| formula | symmetry | system | theory | remark | result |
|---|---|---|---|---|---|
| YRuAl | P-6m2 | - | r2SCAN | - | atomic volume 19.7 Å^3/atom |
| hexagonal iridium germanide IrGe2 | P6/mmm | - | PBEsol | - | atomic volume 15.8 Å^3/atom |
| CrTiSi3C5 | P3m1 | -0.5% biaxial strain in the (0001) plane | r2SCANh | - | largest on-site spin moment 2.048 μ_B; elastic strain energy 0.845 meV/atom; average in-plane stress (σxx + σyy)/2 (tensile > 0) -2.450 GPa |
| tetragonal InAsS4 | I-4 | - | PET-MAD-S 1.6+D3(BJ) (machine-learned potential) | without LO-TO splitting | highest Γ-point phonon frequency 415 1/cm |